Crystal  Symmetry  System  Method  Result
CsTl$_4$Cl$_5$  P4/m  -  PBE  atomic volume 32 Å³/atom
Co$_4$NiPt  P$\bar{6}$  transition: Curie  PBE force theorem, mean field  MFA Curie temperature from force-theorem J$_{ij}$ 1593 K
Ca$_2$Y$_2$S$_5$  C2/m  -  PBE  atomic volume 25 Å³/atom
K$_2$BaMo$_2$O$_8$  R$\bar{3}$m  -  r2SCAN  ρ 4.00 g/cm3; energy above the lowest-energy combination of other phases -5 meV atom⁻¹; cohesive energy 5.41 eV/atom
Cs$_2$NaVF$_6$  R$\bar{3}$m  -  r2SCAN  ρ 4.39 g/cm3; energy above the lowest-energy combination of other phases -28 meV atom⁻¹; cohesive energy 4.45 eV/atom
K$_3$OsN$_3$  Cmcm  -  r2SCAN  E$_{form}$ -0.3 eV/atom
Gd2Ru6Zn11  R-3m  -  r2SCAN  E$_{form}$ -0.2 eV/atom
TlCdICl$_2$  Imma  -  r2SCAN+rVV10  ρ 5.62 g/cm3; cohesive energy 2.66 eV/atom
Ba2YFe3O8  P4/mmm  -  r2SCAN  atomic volume 13 Å³/atom
PbEuZr$_2$O$_6$  Imm2  -  r2SCAN  E$_{form}$ -3.1 eV/atom
Cs2TlBiBr6  R-3  -  r2SCAN+rVV10  ρ 4.80 g/cm3; energy above the lowest-energy combination of other phases 25 meV atom⁻¹; cohesive energy 2.91 eV/atom
VCoP2  P-3m1  no spin  r2SCAN  calculated band-gap energy 0.0 eV
TiNiCu4Se4  C2  -  r2SCAN+rVV10  calculated smallest direct gap 0.94 eV
In$_2$TeS  Cm  -  r2SCAN+rVV10  ρ 5.11 g/cm3; cohesive energy 3.26 eV/atom
NbRhPb  F-43m  -  r2SCAN  atomic volume 20 Å³/atom
K$_2$MgGe$_4$  Fddd  -  r2SCAN  net spin moment 0.0 μB/atom